| formula | symmetry | system | functional | result |
|---|---|---|---|---|
| C15 NaPt2 | - | Ti-on-Na substitution, 1 in 8 | DFT (PBE) | density of states within about 0.4 eV of the Fermi level 0.530 states/eV per atom; spin polarisation near the Fermi level 11.48 % |
| MgCuAl2 | Cmcm | neutral Mg vacancy, 32-atom cell | DFT (r2SCAN) | density of states within about 0.4 eV of the Fermi level 0.274 states/eV per atom |